Simulation summary

[r2SCAN meta-GGA] Pd₂Cu (space group I4/mmm): K0 = 178 GPa
[r2SCAN+rVV10] Co(H₂PO₂)Cl·H₂O (space group Pbca): K0 = 27 GPa
[G0W0 with spin-orbit coupling] Zr₂SnO₅ (space group Pmmn): theoretical energy band gap = 3.90 eV
[r2SCAN meta-GGA] RbOCN (space group Ima2): theoretical energy band gap = 5.22 eV
[HSE06 hybrid DFT] YSb₃Te₆ (space group R3m): theoretical energy band gap = 0.84 eV
[r2SCAN meta-GGA] Ca4MgCu (space group F-43m): theoretical energy band gap = 0.00 eV
[r2SCAN meta-GGA] BaPd2In3 (space group Cmcm), neutral In vacancy: change in total supercell magnetisation on introducing a vacancy = 0.00 μ_B
[r2SCAN meta-GGA] scandium disilicide (space group I4₁/amd), (112) face: surface energy = 0.94 J m⁻²
[rev-vdW-DF2] MgAl₂Se₄ (space group R3̄m): average volume per atom = 24.3 Å3/atom
[r2SCAN meta-GGA] β-cadmium diphosphide: ρ_calc = 4.13 g/cm^3, energy relative to the most stable decomposition products = -46 meV/atom, E_coh per atom = 2.82 eV/atom [experiment: CdP2 (tetragonal): density 4.19 g/cm³]
[r2SCAN, against HSE06's band edges] AlN (space group Fm-3m), Cr on Al's site: donor energy level below the bottom of the conduction band = 5.41 eV, acceptor level above the VBM = 4.36 eV, ionization energy of the deepest defect level, measured from the nearer band edge = 1.70 eV
[r2SCAN meta-GGA] Mo4N3 (space group Imm2), (010) surface (remark: perhaps lowered by a distortion): surface energy = 1.00 J m⁻²
[RPBE] YNi₂Si₂ (space group I4/mmm), (103) face: ΔE_ads of undissociated H₂ at the RPBE level = -0.11 eV
[r2SCAN meta-GGA] Zr₆ON (space group R32), N interstitial (Nᵢ): binding energy of an extra nitrogen atom to the host lattice = 3.86 eV, volume occupied by a single inserted N atom = 0.2 Å³, N-induced change in net cell magnetic moment (one atom added) = 0.00 μ_B
[r2SCAN meta-GGA] BiSc₆S₄ (space group Cmcm): K0 = 91 GPa
[r2SCAN meta-GGA] Sc₄Bi₃ (space group I4̄3d), (411) face: surface energy = 0.87 J m⁻²
[r2SCAN meta-GGA] Li₆Nb₂O₇ (space group P1̄), (001) face (remark: on (001), C next to Li, H to O): r2SCAN activation energy for dissociation of adsorbed CH₄ = 1.45 eV, r2SCAN E_act for surface dissociation of CH₄ (gas-phase initial state) = 1.276 eV, r²SCAN co-adsorption energy of adjacent CH₄ fragments = 1.19 eV, r2SCAN transition-state energy for CH₄ dissociation = 1.28 eV
[r2SCAN meta-GGA] Cd₂Al₂O₅ (space group R3m): average volume per atom = 11.7 Å3/atom
[r2SCAN meta-GGA] InCr₄Se₈ (space group F4̄3m): average volume per atom = 22.9 Å3/atom
[r2SCAN meta-GGA] LaPd₂O₄ (space group I4₁/a), (211) face (remark: on (211), next to O and Pd): r2SCAN activation energy for dissociation of adsorbed H₂ = 0.19 eV, r²SCAN co-adsorption energy of adjacent H₂ fragments = -1.47 eV, r2SCAN transition-state energy for H₂ dissociation = -0.53 eV
[r2SCAN meta-GGA] Zr₈C₃N₄ (space group I4/mmm) (remark: 99% if the elements aren't told apart): Wulff area fraction of the main facet family = 67 %
[r2SCAN meta-GGA] Ti₃PtN (space group R3̄c), (101̄4) face: E_vac − EF = 2.83 eV
[DFT (PBEsol)] Na₂SnSe₃ (space group P2₁/c): theoretical energy band gap = 1.31 eV
[r2SCAN meta-GGA] Ir₂BeGa (space group Fm3̄m), Ni interstitial (Niᵢ) (remark: with one Be atom pushed out of its site): binding energy of an extra nickel atom to the host lattice = -4.13 eV, volume occupied by a single inserted Ni atom = 15.2 Å³
[r2SCAN+rVV10] AcHgBi₂ (space group P4/nmm): K0 = 54 GPa
[r2SCAN+rVV10] La4N3 (space group C2/m), (10-1) surface: E_vac − EF = 2.92 eV
[r2SCAN meta-GGA] Ni₂TaAl (space group Fm3̄m), (111) face, treated as non-magnetic: E_vac − EF = 4.62 eV
[HSE06 hybrid DFT] zinc tantalate (space group Imm2): HSE06 Fermi surface complexity factor for electrons = 1.5, HSE06 electron effective mass along the lightest direction = 0.64 m_0, largest principal electron effective mass (HSE06) = 1.22 m_0, HSE06 minimum direct CB1–CB2 splitting near the CBM = 0.27 eV, assured HSE06 conduction-band complexity factor = 1, assured electron density-of-states effective mass (HSE06) = 0.98 m_0
[r2SCAN meta-GGA] GdTa₃O₉ (space group P2₁/m), neutral vacant O site (Va_O): change in total supercell magnetisation on introducing a vacancy = 1.01 μ_B
[vdW-DF-cx] mitrofanovite Pt3Te4 (space group R-3m): ρ_calc = 11.16 g/cm^3, energy relative to the most stable decomposition products = -6 meV/atom, D(EF) = 0.30 per eV per atom
[r2SCAN meta-GGA] TmFe₂B₂ (space group I4/mmm), (116) face: E_vac − EF = 3.44 eV
[r2SCAN meta-GGA] cubic sodium tungsten bronze Na₃W₄O₁₂ (space group Im3̄): magnetic moment per atom = 0.00 μB/atom